Task: estimate the DFT-r2SCAN result for a (110) film of Sr3Zn2Sn4 (about 9 Å thick (on the ordered crystal's own axes)).
Answer: calculated energy gap 0.00 eV

Q: What does DFT (LDA) give for Ti₂Mo₆Al (C2/m)?
A: The calculated energy gap is 0.00 eV.